Computed values

Crystal & Case & Functional & Remark & Result \\
\hline
CH3C(C)CH adsorbed on Si-terminated Mo5Si3(110) & - & optB88-vdW//rev-vdW-DF2 & the same calculation in rev-vdW-DF2 missed its lab check & formation energy ΔEf with respect to gaseous CH4 and H2 4.04 eV \\
N on O's site in amorphous InGaZnO4 of low density (5.53 g/cm³) & at an O site originally bonded to Zn at 2.07 Å, In at 2.09 Å, In at 2.15 Å, Zn at 2.17 Å, Fermi level at the conduction band minimum, against ½N2 and ½O2 & HISS & a learned potential made the glass; not checked against measurements, and a related check on crystals missed; a single hole may be bound too weakly; one site in one model & formation energy of the defect in the 0 charge state 4.60 eV \\
CH3NC(CH3)O/Ni(111) & - & rev-vdW-DF2 & this method missed its lab check & formation energy with CH4(g), NH3(g), H2O(g) and H2(g) as reference species 2.27 eV \\
N on O's site in amorphous In-Ga-Zn oxide (In:Ga:Zn = 1:4:1) & at an O site originally bonded to Ga at 1.83 Å, Ga at 1.87 Å, Ga at 1.97 Å, Fermi level at the conduction band minimum, against ½N2 and ½O2 & DFT (r2SCAN) & a learned potential made the glass; not checked against measurements, and a related check on crystals missed; one site in one model & formation energy of the defect in the +1 charge state 6.02 eV; formation energy of the defect in the -1 charge state 3.80 eV \\
AlH(Me-amd) adsorbed on Al/Co-terminated CoAl(110) & Me-amd: N,N'-dimethylacetamidinate & rev-vdW-DF2 & this method missed its lab check & ΔE_form (ref. Al(s), CH4(g), NH3(g), H2(g)) 1.02 eV \\
CH2N adsorbed on Si-terminated PtSi(011) (axes b < a < c) & - & RPBE//rev-vdW-DF2 & the same calculation in rev-vdW-DF2 missed its lab check & formation energy relative to CH4(g), NH3(g) and H2(g) 1.72 eV \\
cyclic fragment cyclo[C(CH2CH3)(SiH2)CHCHCHCH] on the Si-terminated IrSi(011) slab (cell axes b < a < c) & - & optB88-vdW//rev-vdW-DF2 & the same calculation in rev-vdW-DF2 missed its lab check & formation energy relative to CH4(g), SiH4(g) and H2(g) 4.60 eV \\
O vacancy near the SiO2/Si0.75Ge0.25(001) interface, with Si0.75Ge0.25 strained to Si & a-SiO2, distance to interface 2: 2.1 Å, site coordination: 2 Si, EF = E_VBM(Si0.75Ge0.25), reference: O2 molecule & HISS & one site in one model; not checked against measurements & formation energy, charge state +2 9.04 eV; formation energy, charge state +1 8.53 eV; formation energy, charge state 0 6.50 eV \\
an O vacancy near the interface of nitrided SiO2 on the polar faces of 4H-SiC & 2.3 Å into the amorphous SiO2 from interface 2, the C face, (000-1), of 4H-SiC against nitrided SiO2, at a site bonded to 2 Si, Fermi level at the VBM of 4H-SiC, against O2 molecules & HISS & one site in one model; not checked against measurements & formation energy, charge state +1 4.96 eV; formation energy, charge state 0 6.06 eV \\
Ni(PF3)3* on Al/Ni-terminated NiAl(110) & - & RPBE//rev-vdW-DF2 & the same calculation in rev-vdW-DF2 missed its lab check & ΔE_form (ref. Ni(s), HF(g), PH3(g), H2(g)) -4.04 eV \\
Ti(CH2)/γ-TiAl(110) (Al-terminated) & - & r2SCAN+rVV10//rev-vdW-DF2 & the same calculation in rev-vdW-DF2 missed its lab check; the slab's lower magnetic state isn't used & formation energy w.r.t. Ti(s) + CH4(g) + H2(g) 0.77 eV \\
TiCl adsorbed on Si-terminated C54 TiSi2(111) with 8.8 × 10¹⁴ atoms/cm² of predeposited Si & simulation cell of 1.36 nm² in the surface plane & RPBE//rev-vdW-DF2 & the same calculation in rev-vdW-DF2 missed its lab check on clean surfaces & formation energy w.r.t. Ti(s) + HCl(g) + H2(g) -2.19 eV; change in adsorption energy relative to the clean surface (positive = weaker binding) -0.01 eV \\
Ir vacancy in amorphous Ir45Ta55 & site average & RPBE on r2SCAN geometries & not checked against measurements; a learned potential made the glass; only 2 sites gave a value; sites were chosen for an easy hop of the host's atom & defect formation energy with the Ir chemical potential taken from bulk Ir 2.54 eV \\
N on O's site in amorphous In-Ga-Zn oxide (In:Ga:Zn = 1:3:2) & at an O site originally bonded to Ga at 1.84 Å, Zn at 1.89 Å, In at 2.16 Å, Fermi level at the conduction band minimum, against ½N2 and ½O2 & HSE06 (relaxed in HSE06) & a learned potential made the glass; not checked against measurements, and a related check on crystals missed; one site in one model; may include the glass's own relaxation & formation energy of the defect in the +1 charge state 5.92 eV; formation energy of the defect in the 0 charge state 4.46 eV; formation energy of the defect in the -1 charge state 3.68 eV \\
HCO adsorbed on Mo(110) precovered with 2.3 (Cp) per nm² & 1.75 nm² cell & optB88-vdW//rev-vdW-DF2 & the same calculation in rev-vdW-DF2 missed its lab check on clean surfaces & formation energy relative to CH4(g), H2O(g) and H2(g) 0.24 eV \\
O interstitial in amorphous Ga-Zn-O (Ga:Zn = 1:1) & at a site where it rests at charge 0 as a peroxide ion, with O bonded to Zn at 1.99 Å, Ga at 2.01 Å, and O bonded to Ga at 1.89 Å, Fermi level at the conduction band minimum, against ½O2 & DFT (r2SCAN) & a learned potential made the glass; not checked against measurements, and a related check on crystals missed; one site in one model & formation energy of the defect in the 0 charge state 0.86 eV \\